* SnCuP [P6̄2m]: DFT-LDA electronic DOS in a window of about ±0.2 eV centered on the Fermi energy 0.200 states/eV per atom